bimolecular gas-phase exchange RhH(CO)4 + SiH2Cl2 → RhCl(CO)4 + SiH3Cl | PW6B95-D3(BJ)//ωB97X-D3(BJ) (remark: not checked against measurements) | 298 K reaction enthalpy 85.3 kJ mol⁻¹